DFT results

HF-covered fluorinated anatase TiO2(001) (4.7 terminal F and 6.2 adsorbed HF per nm²), 1.28 nm² cell by r2SCAN+rVV10 (remark: a rebuilt layer, which a real surface needn't reach; from a provisional projection) → ICOHP(H-O), mean for added H bonded to 1 O -8.91 eV, mean hydrogen–oxygen bond order (ICOBI) for added hydrogen bound to 1 O 0.71
rearranged hydroxylated h-La2O3(0001) (OH-terminated) + 3.3 adsorbed HCl/nm², 1.20 nm² cell by r2SCAN+rVV10 (remark: a rebuilt layer, which a real surface needn't reach; from a provisional projection) → ICOHP(H-O), mean for added H bonded to 1 O -9.38 eV, mean hydrogen–oxygen bond order (ICOBI) for added hydrogen bound to 1 O 0.70
initially clean rutile SnO2(110) slab after H adsorption to 1.6 H per nm², 1.29 nm² cell by r2SCAN+rVV10 (remark: electrons probably enter the slab's conduction band, so it's sensitive to the cell and method; from a provisional projection; sensitive to the slab's thickness) → ICOHP(H-O), mean for added H bonded to 1 O -9.21 eV, mean hydrogen–oxygen bond order (ICOBI) for added hydrogen bound to 1 O 0.80
bixbyite-type Y2O3(111) with 0.5 HBr per nm² adsorbed on the clean surface, 1.94 nm² cell by r2SCAN+rVV10 (remark: from a provisional projection) → ICOHP(H-O), mean for added H bonded to 1 O -9.34 eV, mean hydrogen–oxygen bond order (ICOBI) for added hydrogen bound to 1 O 0.81